HSE06 ΔSCF on r2SCAN geometries run on monoclinic Ga2O3, oxygen–zirconium defect pair (O_{i}–Zr_{Ga}), charge +1, on the Ga site with 6 O at 1.94 to 2.07 Å and the O site with 3 Ga at 1.84 to 1.94 Å, atom: Ga with 5 O at 1.82 to 2.05 Å, 2.1 Å from the defect (remark: such values missed their lab check, which had only other elements) finished: core-level Ga 2p binding-energy shift (relative to the same site in the perfect crystal) = 0.82 eV, core-level Ga 2p binding-energy shift (relative to the mean over Ga's sites in the perfect crystal) = 0.86 eV
LAK ΔSCF on r2SCAN geometries run on amorphous oxide of Ga and Zn in the atomic ratio 1:5, Ga atom (with a share of the trapped electrons; neighbours O at 1.88, 1.89 and 1.97 Å; nearest metal Zn at 2.38 Å; 4.63 Å from the defect) at an O vacancy holding one H (charge -1; as H on metal; the missing O was bonded to 1 Ga and 3 Zn; nearest metals Ga at 1.7 Å, Zn at 1.8 Å, Zn at 2.3 Å, Zn at 2.6 Å and Zn at 3.1 Å) (remark: not checked against measurements; a learned potential made the glass; it may ionize in a larger cell; metals trap two of the electrons, and in HSE06 such forms are almost never as stable as charge +1; without the cell's charged background, about 0.2 eV higher per unit of positive charge) finished: core-level Ga 2p binding-energy shift (relative to its element's mean in the defect-free film) = -0.89 eV